Simulation summary

r²SCAN predicts that a C-on-O substitution in corundum (alumina) (charge -2, atom: Al with 3 O at 1.79 to 1.85 Å and 1 C at 1.98 Å, part of the defect) has a ground-state partial charge on aluminum from Bader analysis of 2.44 e and a defect-induced change in the Bader charge on aluminum of -0.07 e.